| Crystal | Space group | lab value | Theory | Result |
|---|---|---|---|---|
| MnCo6As4 | P-6m2 | - | r²SCAN | mass density 8.46 g/cc; E_hull (compound itself excluded from the hull) 78 meV atom⁻¹; cohesive energy E_c 4.04 eV atom⁻¹; N(E_F) 0.42 per eV per atom |
| CdZnSn2Sb4 | I-4 | - | r²SCAN+rVV10 | mass density 5.73 g/cc; E_hull (compound itself excluded from the hull) 4 meV atom⁻¹; cohesive energy E_c 2.70 eV atom⁻¹ |
| Dy2RbCl7 | Pnma | - | r²SCAN+rVV10 | mass density 4.01 g/cc; E_hull (compound itself excluded from the hull) -23 meV atom⁻¹ |
| TaTiSe4 | P2/m | - | r²SCAN+D4 | mass density 6.71 g/cc; E_hull (compound itself excluded from the hull) 4 meV atom⁻¹; N(E_F) 0.38 per eV per atom |
| Zn2As2O7 | C2/c | - | r²SCAN | mass density 4.79 g/cc; E_hull (compound itself excluded from the hull) 1 meV atom⁻¹; cohesive energy E_c 4.08 eV atom⁻¹ |
| inverse spinel Ga2NiO4 | Imma | - | r²SCAN+U | mass density 6.16 g/cc; E_hull (compound itself excluded from the hull) 6 meV atom⁻¹ |
| VBO4 | I-4 | - | r²SCAN+rVV10 | mass density 2.63 g/cc; E_hull (compound itself excluded from the hull) 44 meV atom⁻¹; cohesive energy E_c 6.24 eV atom⁻¹ |
| Ga2AgAsTe2 | I-4m2 | - | r²SCAN+rVV10 | mass density 5.83 g/cc; E_hull (compound itself excluded from the hull) 38 meV atom⁻¹; cohesive energy E_c 3.19 eV atom⁻¹ |
| Na2CdGe2S6 | Cc | density = 3.121 g/cm³ (monoclinic, calculated from X-ray cell) | r²SCAN+rVV10 | mass density 3.15 g/cc; E_hull (compound itself excluded from the hull) -1 meV atom⁻¹; cohesive energy E_c 3.55 eV atom⁻¹ |
| AlLi5O4 | Pbca | AlLi5O4 (phase not stated): density = 2.22 g/cm³ | r²SCAN | mass density 2.28 g/cc; E_hull (compound itself excluded from the hull) -19 meV atom⁻¹; cohesive energy E_c 4.67 eV atom⁻¹ |
| ordered Cs0.5Na0.5F | Cmcm | - | r²SCAN+rVV10 | mass density 4.01 g/cc; E_hull (compound itself excluded from the hull) 67 meV atom⁻¹; cohesive energy E_c 3.80 eV atom⁻¹ |
| Cd3O5H4 | P-3m1 | - | r²SCAN+D4 | mass density 5.55 g/cc; E_hull (compound itself excluded from the hull) 23 meV atom⁻¹ |
| Mn3Ag4O8 | R32 | - | r²SCAN+U | mass density 6.81 g/cc; E_hull (compound itself excluded from the hull) -31 meV atom⁻¹ |
| Cu6YO8I | Fm-3m | - | r²SCAN | mass density 6.10 g/cc; E_hull (compound itself excluded from the hull) -3 meV atom⁻¹; cohesive energy E_c 4.44 eV atom⁻¹; N(E_F) 0.21 per eV per atom |
| Ga2TeSe2 | I4_1md | - | rev-vdW-DF2 | mass density 4.90 g/cc; E_hull (compound itself excluded from the hull) -1 meV atom⁻¹ |
| rock-salt ScS | Fm-3m | density = 3.66 g/cm³ (x-ray) | r²SCAN | mass density 3.61 g/cc; E_hull (compound itself excluded from the hull) 15 meV atom⁻¹; N(E_F) 0.51 per eV per atom |